Within PBEsol, Fe₂CoPt [No. 65] is found to have a mean density of states in a window of roughly ±0.2 eV centred on E_F of 0.887 states/eV per atom, an average Fermi velocity of 3.102 10⁵ m/s and a maximum spin magnetic moment on a single atom of 2.695 μ_B.
Within r2SCAN, HfZr₂NbN₄ [No. 65] is found to have a mean density of states in a window of roughly ±0.2 eV centred on E_F of 0.354 states/eV per atom.
Within PBE, Ti₃Co₃Ge₂Si [No. 174] (strained +1.5% in shear between [112̄0] and [11̄00]) is found to have a mean density of states in a window of roughly ±0.2 eV centred on E_F of 0.766 states/eV per atom.
BC8 Ge ((110) in-plane biaxial strain of +3%) was studied in LDA, where its mean density of states in a window of roughly ±0.2 eV centred on E_F equals 0.202 states/eV per atom.
Li4CoZnIn2 [R3m] (+0.8% biaxial strain in the (10-10) plane) was studied in WC, where its mean density of states in a window of roughly ±0.2 eV centred on E_F equals 0.462 states/eV per atom, its E_strain equals 0.797 meV atom⁻¹ and its mean in-plane stress (negative in compression) equals 0.906 GPa.
Within AM05, RuPdSi₄ [No. 123] is found to have a mean density of states in a window of roughly ±0.2 eV centred on E_F of 0.358 states/eV per atom.
ordered Zr₀.₅Ti₀.₅Si [No. 31] ((001) in-plane biaxial strain of -2.4%) was studied in PBE, where its mean density of states in a window of roughly ±0.2 eV centred on E_F equals 0.315 states/eV per atom, its E_strain equals 19.84 meV atom⁻¹ and its mean in-plane stress (negative in compression) equals -8.223 GPa.
Within PBE, Hf4PtSi3 [Pm] (+4.5% biaxial strain in the (001) plane) is found to have a mean density of states in a window of roughly ±0.2 eV centred on E_F of 0.620 states/eV per atom, an E_strain of 48.50 meV atom⁻¹ and a mean in-plane stress (negative in compression) of 8.936 GPa.
Within revPBE, ordered Na₀.₅Li₀.₅FeP [No. 99] ((001) in-plane biaxial strain of -0.5%) is found to have a mean density of states in a window of roughly ±0.2 eV centred on E_F of 0.457 states/eV per atom.
Experimentally, Ni3Fe (Pm-3m) has a C11 of 246 GPa (298 K) and a C12 of 148 GPa (298 K). Within r2SCAN, L12 Ni₃Fe [No. 221] is found to have a mean density of states in a window of roughly ±0.2 eV centred on E_F of 0.608 states/eV per atom, a spin polarisation near the Fermi level of -56.97 %, a Voigt–Reuss–Hill shear modulus of 103.5 GPa, a Hill-averaged Young's modulus of 266.7 GPa, an elastic stiffness c11 of 294.7 GPa and an elastic stiffness c12 of 167.1 GPa.
Ga₃SbS₄ [No. 139] ((001) in-plane biaxial strain of -4.5%) was studied in PBEsol (remark: doubtful), where its mean density of states in a window of roughly ±0.2 eV centred on E_F equals 0.357 states/eV per atom.
Within PBEsol, CeB₆ [No. 221] (remark: doubtful) is found to have a mean density of states in a window of roughly ±0.2 eV centred on E_F of 0.728 states/eV per atom and a spin polarisation near the Fermi level of 58.47 %.
Within PBE, LuSnAlC₂ [No. 115] is found to have a mean density of states in a window of roughly ±0.2 eV centred on E_F of 0.490 states/eV per atom.
Sr₂ZrNbO₆ [No. 123] (initially P4/mmm) was studied in SCAN, where its mean density of states in a window of roughly ±0.2 eV centred on E_F equals 0.228 states/eV per atom.
AlBSb2 [P3m1] was studied in PBEsol, where its mean density of states in a window of roughly ±0.2 eV centred on E_F equals 0.113 states/eV per atom.
Ca2TiNbO6 [P4/mmm] was studied in PBEsol, where its mean density of states in a window of roughly ±0.2 eV centred on E_F equals 0.194 states/eV per atom.